[rev-vdW-DF2] adsorbed MoO2F2 on Mo(321) (remark: some starts fell apart, so it may be short-lived): minimum Mo(ads)-Mo(surf) bond distance = 2.59 Å, nearest-neighbour F_ads–Mo_surf distance = 2.14 Å, nearest-neighbour O_ads–Mo_surf distance = 1.98 Å, longest molybdenum-fluorine bond length in the adsorbate = 2.06 Å, longest molybdenum-oxygen bond length in the adsorbate = 2.11 Å